interstitial Ir in amorphous SnO₂, charge -1, Fermi level at mid-gap, mean over cells' lowest sites by r²SCAN (remark: not checked against measurements; a learned potential made the glass; charge or spin leaves the guest in some cells) → solution energy (against bulk Ir) 2.08 eV, solution energy (against a free Ir atom) -5.02 eV
As₂Se₃ with an amorphous structure, reaction As-Se + NH3 → As-NH2 + H-Se of one molecule with one As-Se bond, at one 2.42 Å bond picked as typical, with the attacked As bonded to 3 Se, and the leaving Se to 2 As at an angle of 100° to the bond by PBE0-D3(BJ) on r2SCAN+rVV10 geometries (remark: the same calculation in r2SCAN+rVV10 missed its lab check on reaction energies; a learned potential made the glass) → reaction energy (from the free gas and the empty glass, negative if favourable) 1.09 eV
GaInS₂Se in a single α-In₂Se₃-type layer with bottom-up stacking S, Ga, Se, In, S, the polar form is the one with its fourfold metal below, uniform polarization reversal at fixed lattice by GGA-PBEsol (remark: not checked against measurements) → switching barrier (from the polar form) 323.10 meV per 5-atom cell, switching barrier (back from the reversed form) 12.31 meV per 5-atom cell
intermediate of the gas-phase protolysis Ru(CH2CHCH2)2(cod) + HI → Ru(CH2CHCH2)(cod)I + CH3CHCH2, singlet, whose only reacting bonds are the old Ru-C and the new H-C; cod: 1,5-cyclooctadiene by ωB97M-V//ωB97X-D3(BJ) (remark: not checked against measurements) → enthalpy at 298 K relative to the separated reactants 18.0 kJ/mol
H_i in the interfacial region of HfSiO₄ on Si(001), 4.1 Å into the amorphous HfSiO4 from interface 2, the lower (001) face of Si against HfSiO4, bonded to 1 O at charge +1, bonded to 1 Hf + 1 Si at charge -1, Fermi level at the VBM of Si, against H2 molecules by r²SCAN (remark: one site in one model; not checked against measurements) → formation energy (charge -1) 1.29 eV
hydroxylated (101) face of α-cristobalite SiO₂ with 4.9 OH nm⁻² present as single silanols, gain peak (mostly the bend of OH bonded to Hf and Si) in the infrared difference spectrum (after less before, reacting groups only, field normal to the surface, 20 cm-1 line width) of the step O-H* + HfCl4 → O-HfCl3* + HCl, 1.6 nm² cell by r2SCAN+rVV10 (remark: such values missed their lab check in r2SCAN+rVV10; the product may have lower forms) → harmonic wavenumber 1136 cm-1
gaseous Zr(OMe)4(OH2), name: aquatetramethoxozirconium by binary-encounter-Bethe (BEB) theory on Hartree-Fock orbitals with an ωB97M-V threshold (remark: not checked against measurements) → total electron-impact ionization cross section at 10 eV 0.124 Å², total electron-impact ionization cross section at 12 eV 0.802 Å², total electron-impact ionization cross section at 15 eV 2.66 Å²
the gas-phase oxidative addition Rh(acac)(cod) + CH3CH2I → Rh(C2H5)(acac)(cod)I, acac: acetylacetonate, cod: 1,5-cyclooctadiene by ωB97X-D3(BJ) → Hirshfeld charge on the Rh in the first reactant 0.34 e, C-I distance (reacting bond in the second reactant) 2.13 Å, C-I Mayer bond order (reacting bond in the second reactant) 1.03, Hirshfeld charge on the C at the reaction site in the second reactant -0.08 e
porous organosilica glass (SiCOH) with Me/Si = 2/3 (simulation cell: Si₂₇C₁₈O₄₅H₅₄), reaction Si-CH3 + H2S → Si-SH + CH4 of one molecule with one Si-CH3 bond, at one 1.84 Å bond picked for a low transition state, with the attacked Si bonded to 3 O and 1 C, and the leaving C to 3 H and 1 Si at angles of 111°, 111° and 112° to the bond, before the molecule comes by r2SCAN+rVV10 (remark: the glass is a bond-switching model) → Bader charge of the attacked Si 3.16 e, Bader charge of the leaving C -0.80 e
a-In–Ga–Zn–O with cation ratio In:Ga:Zn = 3:1:1, H atom (of a hydroxyl; nearest O at 1.003 and 1.63 Å; its O has In at 2.20 Å (which has 5 O), In at 2.22 Å (5 O), In at 2.40 Å (6 O)) at interstitial H (charge +1; as a hydroxyl; nearest metals In at 2.6 Å, Ga at 2.7 Å, In at 2.7 Å, In at 2.8 Å and In at 2.8 Å) by LAK on r2SCAN geometries (remark: such values missed their lab check, which had only other elements; a learned potential made the glass) → quadrupole coupling C_Q of ²H 0.181 MHz, field-gradient asymmetry η 0.09
restructured bare β-Ga₂O₃(010) surface, recoil ejection of Ga from the surface, kick along the outward normal to the Ga atom, which has 4 Ga-O bonds to the surface and lies 0.29 Å below the highest atom, 1.37 nm² cell at 0 K by r²SCAN → mean length of its Ga-O bonds to the surface (before the kick) 1.88 Å, Bader charge of the kicked Ga (before the kick) 1.83 e, mean Bader charge of the O bonded to it (before the kick) -1.23 e
N_O in an amorphous HfO₂/amorphous SiO₂ stack between TiN(001) electrodes with 1.7 excess O per nm², 7.2 Å from the electrode's outer plane at interface 1 (with the amorphous HfO2), in the amorphous HfO2, at a site bonded to 3 Hf, 8.6×10¹³ per cm² by r²SCAN (remark: one site in one model; includes a wider rearrangement of the stack; not checked against measurements) → formation energy at the electrode's Fermi level (against N2 molecules and O2 molecules) 2.76 eV
hydroxylated α-Al₂O₃(0001), with 15.3 bridging OH per nm², reaction O-SiH2(NEt2)* + H2O → O-SiH2(OH)* + HNEt2 (co-reactant's ligand exchange; following O-H* + SiH2(NEt2)2 → O-SiH2(NEt2)* + HNEt2; the grafted Si is bonded to one O of the surface), 1.37 nm² cell by transition-state theory on r2SCAN+rVV10 (remark: this method missed its lab check on barriers; a higher saddle may lie on the way) → log10 of the rate constant of crossing the barrier in s⁻¹ (from the adsorbed state, 300 °C) -3.5, log10 of the rate constant of crossing the barrier in s⁻¹ (from the adsorbed state, 400 °C) -1.2
Ge–O bond cleavage in GeH₂(SiH₃)-OH (a cluster model of SiGe) by HF in aqueous solution, 3 further explicit waters, etchant at 1 mol/L, associative path by LC-ωPBE-D3(BJ)/SMD//B3LYP-D4 (remark: this method missed its lab check) → log10 of the Eyring rate per bond in s⁻¹ (25 °C, 1 mol/L of etchant) 2.3
glassy InGaZnO₄, metal with a share of the trapped electrons at an O vacancy holding one H (charge -1; with two electrons trapped on metals) by HSE06 ΔSCF on r2SCAN geometries (remark: not checked against measurements; a learned potential made the glass; without the cell's charged background, about 0.2 eV higher per unit of positive charge; some sites may ionize in a larger cell; some sites aren't minima in HSE06; some sites include a lasting rearrangement of the glass; most sites are probably less stable than at charge +1) → core-level Ga 2p binding-energy shift (relative to its element's mean in the defect-free film, mean over 36 sites where that is Ga) -0.63 eV, core-level Ga 2p binding-energy shift (relative to its element's mean in the defect-free film, lowest of 36 sites where that is Ga) -1.24 eV, core-level Ga 2p binding-energy shift (relative to its element's mean in the defect-free film, highest of 36 sites where that is Ga) -0.04 eV
the reaction Ir(cyclo[CCH2CH2CHCHCH2CH2CH])(Cp)* → Ir(Cp)* + cyclo[CCH2CH2CHCHCH2CH2CH]* on Ir(100) by harmonic transition-state theory on optB88-vdW//rev-vdW-DF2 (remark: the same calculation in rev-vdW-DF2 missed its lab check on barriers; an adsorbate's ring lies on the surface, and has nearly left its metal; the saddle is mainly another motion than the bond's breaking; further bonds break past the saddle) → log10 of the forward rate constant in s⁻¹ (200 °C) 4.7, log10 of the forward rate constant in s⁻¹ (300 °C) 6.3, log10 of the forward rate constant in s⁻¹ (400 °C) 7.5
a-In–Ga–Zn–O with cation ratio In:Ga:Zn = 2:1:1, O atom (bonded to 2 In, 1 Ga and 1 Zn; 3.38 Å from the defect) at an O vacancy holding one H (charge -1; as H on metal; the missing O was bonded to 1 In, 1 Ga and 1 Zn; nearest metals Ga at 1.5 Å, In at 1.8 Å, Zn at 2.1 Å, In at 3.6 Å and In at 3.6 Å) by LAK on r2SCAN geometries (remark: such values missed their lab check; a learned potential made the glass; it may ionize in a larger cell; metals trap two of the electrons, and in HSE06 such forms are almost never as stable as charge +1) → quadrupole coupling C_Q of ¹⁷O 1.20 MHz
amorphous InGaO_x (In/Ga = 1/1), Ga atom (neighbours O at 1.87, 1.87, 1.95, 1.98 and 2.20 Å; nearest metal Ga at 2.89 Å; 2.14 Å from the defect) at an O vacancy (charge +2; the missing O was bonded to 2 In and 2 Ga; nearest metals Ga at 2.0 Å, Ga at 2.1 Å, In at 2.4 Å, In at 2.5 Å and Ga at 3.2 Å) by r²SCAN (remark: not checked against measurements; a learned potential made the glass; without the cell's charged background, about 0.2 eV higher per unit of positive charge; with the core hole its sign may differ) → initial-state Ga 1s binding-energy shift (relative to its element's mean in the defect-free film) 0.09 eV, initial-state Ga 1s binding-energy shift (relative to the same atom without the defect) 0.55 eV
reaction Rh(MeCp)(chd)* → Rh(cyclo[C(CH2)CHCHCHCH])(chd)* + H* on Rh(111) precovered with 10.2 H per nm², 1.57 nm² cell, chd: 1,3-cyclohexadiene by RPBE//rev-vdW-DF2 (remark: the reactant is unbound in this method, so this means little) → activation barrier from the adsorbed reactant 0.76 eV
diamond (C), Nb_C, charge -1, spin 1, about Td symmetry by DD-PBE0 on HSE06 geometries → net spin on all the C atoms 0.77 electrons, net spin on all the Nb atoms 1.23 electrons
aluminum nitride (AlN), Zr_Al, charge -1, spin 1, about C3v symmetry, nucleus: N with 4 Al at 1.92 to 1.93 Å and 1 Zr at 2.66 Å, 2.66 Å from the atom with the most spin by r2SCAN on HSE06 geometries (remark: in a test radical the isotropic part was over 25% off the all-electron value) → isotropic ¹⁴N hyperfine coupling a 0.57 MHz, axial ¹⁴N hyperfine coupling b (A∥ = a + 2b) -0.74 MHz
monoclinic P21/c HfO₂ with 6.25% cation-site In doping and 1.56% of O sites vacant for charge compensation, clamped to the polar phase's (001) plane at +2% biaxial strain, in its own lowest orientation, one quasi-random Hf30In2O63 cell by r2SCAN+rVV10 (remark: not checked against measurements) → energy relative to the polar Pca21 film -75.9 meV per formula unit
polar o-phase (Pca21) Hf₀.₅Zr₀.₅O₂ (111) layer between two grounded Rh (111) contacts, 6 cation planes thick, ordered alloy, fcc Rh strained to fit the film, abrupt single-domain model, polarization counted from cubic fluorite, with 1 O added for each outermost cation at its top interface, polarized toward the top interface by TASK on r2SCAN+rVV10 geometries (remark: not checked against measurements) → shift of the top interface's electron barrier from the stoichiometric interface's 0.94 eV
an N vacancy near the interface of SiO2 on the polar faces of GaN, 0.7 Å into the GaN from interface 2, the N face, (000-1), of GaN against SiO2, at a site bonded to 3 Ga + 1 Si by TASK (remark: one site in one model; a metastable level in HSE06; the same calculation in HSE06 missed its lab check) → transition level above valence band of GaN (0/-1) 2.46 eV